First-principles data

Q: What does r²SCAN+rVV10 give for the reaction N-H* + Si(nPr)(OMe)3 → N-Si(nPr)(OMe)2* + MeOH (Si(nPr)(OMe)3 = trimethoxy(propyl)silane) on a-Si₃N₄ with 4.3 NH₂/nm² and 4.3 NH/nm² (slab cell with a surface area of 1.16 nm²) (remark: one patch of a glass that a learned potential made; the slab has a lower form)?
A: The Bader partial charge on the reacting N atom in the transition-state structure is -1.78 e, the Bader partial charge on the reacting H atom in the transition-state structure is 0.52 e, the Bader partial charge on the reacting Si atom in the transition-state structure is 3.17 e and the Bader partial charge on the reacting O atom in the transition-state structure is -1.24 e.